Computed values

Within TASK, BaAcGaO4 (I4mm) is found to have an orientationally averaged effective hole mass (harmonic average) of 1.305 m_e.
In1 Na2 O4 Y1 (P2/m) was studied in r²SCAN+D3(BJ) (remark: doubtful), where its orientationally averaged effective hole mass (harmonic average) equals 1.397 m_e.
Within PBEsol, Cd1 Hf1 Mg5 O8 (Immm) (remark: doubtful: two programs disagree under PBEsol) is found to have an orientationally averaged effective hole mass (harmonic average) of 1.492 m_e.
Within PBEsol, BiInSe3 (P21/m) is found to have an orientationally averaged effective hole mass (harmonic average) of 0.462 m_e, a polycrystalline shear modulus in the Voigt-Reuss-Hill approximation of 14.34 GPa, a modulus of elasticity (Hill average) of 37.66 GPa, a maximum zone-centre vibrational frequency of the computational cell of 194.1 cm⁻¹, a ν_H of 0.313 and an isotropic aggregate V_P of 2.804 km s⁻¹.
Within LDA, NaCdP (P4/nmm) (remark: doubtful: the gap is so narrow that the bands may be inverted) is found to have an orientationally averaged effective hole mass (harmonic average) of 0.087 m_e.
MgCdZnTeSe2 (C2) was studied in PBEsol, where its orientationally averaged effective hole mass (harmonic average) equals 0.271 m_e, its polycrystalline shear modulus in the Voigt-Reuss-Hill approximation equals 17.01 GPa, its modulus of elasticity (Hill average) equals 45.78 GPa, its maximum zone-centre vibrational frequency of the computational cell equals 296.3 cm⁻¹, its ΔE_mix vs. Imm2 MgCdZnSe₃ and Imm2 MgCdZnTe₃ equals 6.192 meV atom⁻¹ and its ν_H equals 0.346.
Within r²SCAN+rVV10, As1 Co2 Sb1 Te2 (P2₁) (remark: doubtful) is found to have an orientationally averaged effective hole mass (harmonic average) of 0.339 m_e.
Within r2SCAN, Cs4 Cu1 O2 Rb1 Te1 (P4/mmm) (remark: doubtful) is found to have an orientationally averaged effective hole mass (harmonic average) of 2.402 m_e.
Ca1 I1 O6 Tl1 (P312) was studied in r²SCAN+D3(BJ)-ATM (remark: doubtful), where its orientationally averaged effective hole mass (harmonic average) equals 4.244 m_e.
Within r2SCAN, strontium metaniobate (C2/m) (remark: doubtful) is found to have an orientationally averaged effective hole mass (harmonic average) of 1.357 m_e.
Within SCAN+rVV10, B2 Ca1 O6 Zr1 (R-3c) is found to have an orientationally averaged effective hole mass (harmonic average) of 2.256 m_e.
Within PBEsol, calcite-type magnesium carbonate ((0001) biaxial strain, ε = -1.5%) is found to have an orientationally averaged effective hole mass (harmonic average) of 2.819 m_e, an E(ε) − E(0) of 4.134 meV atom⁻¹ and an avg. in-plane stress (+ = tension) of -4.495 GPa.
Within r2SCAN, ordered InP₀.₄As₀.₆ (C2) is found to have an orientationally averaged effective hole mass (harmonic average) of 0.083 m_e.
ScSb3Se4Te2 (Pm) was studied in vdW-DF3-opt1, where its orientationally averaged effective hole mass (harmonic average) equals 0.178 m_e.
Within TASK, Cl2 I1 P1 Zn3 (Pm) is found to have an orientationally averaged effective hole mass (harmonic average) of 0.459 m_e.
ordered In₀.₄Al₀.₆P₀.₂As₀.₈ (I-4m2) was studied in TASK, where its orientationally averaged effective hole mass (harmonic average) equals 0.267 m_e.
Within LDA, ordered BaGaAlSe₂.₅S₁.₅ (P1) (remark: doubtful) is found to have an orientationally averaged effective hole mass (harmonic average) of 0.633 m_e.
ordered Cs₀.₅Rb₀.₅LiMgO₂ (Cm) was studied in r²SCAN+D3(BJ)-ATM (remark: doubtful), where its orientationally averaged effective hole mass (harmonic average) equals 2.762 m_e.
Within r²SCAN+D3(BJ)-ATM, Bi1 In1 O8 V2 (I-4m2) is found to have an orientationally averaged effective hole mass (harmonic average) of 1.340 m_e and a maximum zone-centre vibrational frequency of the computational cell of 912.4 cm⁻¹.
Within AK13, Li2 Mg1 O2 Se2 Sr2 (I4/mmm) is found to have an orientationally averaged effective hole mass (harmonic average) of 1.939 m_e.
Al1 In1 O3 (R3c) was studied in TASK, where its orientationally averaged effective hole mass (harmonic average) equals 2.756 m_e.
Ga1 Li1 Pd1 Zr1 (F-43m) was studied in SOGGA, where its orientationally averaged effective hole mass (harmonic average) equals 0.717 m_e, its polycrystalline shear modulus in the Voigt-Reuss-Hill approximation equals 67.70 GPa, its modulus of elasticity (Hill average) equals 172.9 GPa, its elastic stiffness constant C11 equals 179.0 GPa and its elastic stiffness constant C12 equals 104.2 GPa.
Cl2 K4 O1 (I4/mmm) was studied in PBEsol (remark: doubtful), where its orientationally averaged effective hole mass (harmonic average) equals 1.405 m_e.
InGaF6 (R-3) was studied in r2SCAN (remark: doubtful), where its orientationally averaged effective hole mass (harmonic average) equals 3.190 m_e.